Simulation summary

K2Te [Fm-3m], -1% biaxial strain in the (001) plane by PBEsol on HSE06 bands + spin-orbit coupling → μ_n (directional avg., T = 300 K) 68.56 cm² V⁻¹ s⁻¹, electron mobility μ_n (avg. in strained plane, T = 300 K) 68.39 cm² V⁻¹ s⁻¹, mobility of electrons along the normal to the strained plane at T = 300 K 68.89 cm² V⁻¹ s⁻¹
Heusler Ga2IrLi, external pressure of 12 GPa by optB88-vdW → mean density of states in a window of roughly ±0.2 eV centred on E_F 0.353 states/eV per atom, average Fermi velocity 8.664 10⁵ m/s
AgCuAl2 [P3m1] by PBEsol → lattice parameter a 2.850 Å, c lattice constant 8.508 Å, ρ 6.252 g/cc, nearest-neighbor distance averaged over all atoms 2.623 Å
rocksalt NaCl, +1.6% uniaxial deformation along [110], cell otherwise fixed by PBEsol → calculated VBM–CBM gap 4.93 eV [lab value: unstrained NaCl (rock salt (B1), Fm-3m): band gap = 8.44 eV]
cubic GaSb, external pressure of 6 GPa by PBEsol → VRH Poisson's ratio 0.314, longitudinal wave speed c_L in a polycrystal 4.494 km/s, transverse sound velocity v_t of the polycrystalline aggregate 2.339 km/s, θ_D^el 263.1 K [lab value: GaSb (F-43m) at ambient pressure: longitudinal speed of sound = 4.3 km/s, transverse speed of sound = 2.52 km/s, Debye temperature = 266 K (referred to 0 K); GaSb (sphalerite, F-43m) at ambient pressure: Poisson's ratio = 0.3]
YHg2 [P6/mmm], on the lattice of LaHg2 by MS2 → calculated VBM–CBM gap 0.00 eV
Hf-Al compound HfAl2 [P6/mmm, hexagonal] by PBEsol → C33 202.6 GPa, C44 85.96 GPa, VRH Poisson's ratio 0.263, longitudinal wave speed c_L in a polycrystal 5.233 km/s, transverse sound velocity v_t of the polycrystalline aggregate 2.966 km/s, θ_D^el 379.8 K
Hf2Au [I4/mmm] by r2SCAN → mean density of states in a window of roughly ±0.2 eV centred on E_F 0.313 states/eV per atom, average Fermi velocity 5.499 10⁵ m/s